AgLaNi4 [F-43m, #216]
functional: RPA@r2SCAN
enthalpy of formation: -0.2 eV per atom

Be4CdS2Se3 [Imm2, #44]
functional: PET-OMAD-S (machine-learned potential)
enthalpy of formation: -0.8 eV per atom